Simulation summary

* potassium nitrite (space group P2₁/c), (001) surface plane, 10.1 Å film: DFT-LDA (remark: doubtful: it includes the strain energy of another functional's geometry) specific surface energy 0.18 J m⁻²